Calculations on barium gallium tin selenide (BaGa$_2$SnSe$_6$) (space group C2/c, no. 15) with r2SCAN+rVV10 yield a CBM effective mass of 0.34 m₀.